Formula	Symmetry	Theory	Remark	Result
PtAl2	Fm-3m	RPBE on rescaled r²SCAN geometries	not checked against measurements	area-normalised bulk conductance in the ballistic limit ([001] direction, 300 K) 0.899 ×10¹⁵ S/m²
HfN	Fm-3m	r2SCAN	not checked against measurements	area-normalised bulk conductance in the ballistic limit ([100] direction, 300 K) 1.07 ×10¹⁵ S/m²
AuAl2	Fm-3m	PBEsol + non-self-consistent spin-orbit coupling on rescaled r²SCAN geometries	not checked against measurements	area-normalised bulk conductance in the ballistic limit ([100] direction, 300 K) 0.661 ×10¹⁵ S/m²